Simulation summary

Compound & System & expt. & Theory & HSE06 κ_ph(300 K) along the crystallographic c axis from the Peierls–Boltzmann equation [W/mK] \\
\hline
olivine-type BeAl2O4 & temperature: 300, grain: 20 & thermal conductivity = 0.23 W/(cm K) (olivine, single crystal) & HSE06 hybrid DFT & 34.78 \\